Simulation summary

1. Ba3SiCl2(1 0 0) surface (Immm), film thickness 7.0 Å: PBEsol work function Φ 1.95 eV
2. SnPd8As2(1 0 0) surface (P-1), film thickness 13.4 Å: rev-vdW-DF2 work function Φ 5.02 eV
3. Mo6Ta5Zr(0 0 1) surface (Immm), film thickness 6.8 Å: HSE03 work function Φ 4.83 eV
4. Al, (001) film, about 12 Å thick, with Ni for the outermost Al: PBEsol work function Φ 4.53 eV